Crystal, Space group, Functional, Result
Y2CoPt4Ge3, #115, r²SCAN, absolute value of the spin moment μ_S at the Co site (SOC included) 2.04 Bohr magnetons; spin contribution to the total magnetic moment with SOC 2.17 μB per formula unit
Cr3BO6, #62, r²SCAN+U, largest spin magnetic moment in an atom-centered sphere 2.34 Bohr magnetons; energy difference E_non-AM − E_AM between the most stable non-altermagnetic and altermagnetic orders -0.2 meV per magnetic atom
Ta2Pd9Sn, #123, r²SCAN, electric field gradient V_zz at Ta -2.25 ×10²¹ V/m²; EFG asymmetry parameter η at the Ta site 0.00; magnitude of C_Q(Ta) 172 MHz; highest pure quadrupole resonance frequency of tantalum 36.9 MHz; electric field gradient V_zz at Sn -3.01 ×10²¹ V/m²; EFG asymmetry parameter η at the Sn site 0.00
Y3Rh2, #127, r²SCAN, Y 4d orbital occupancy per atom 1.9; band center ε_4d − E_F of occupied Y states -2.09 eV; Rh 4d orbital occupancy per atom 8.5; band center ε_4d − E_F of occupied Rh states -2.34 eV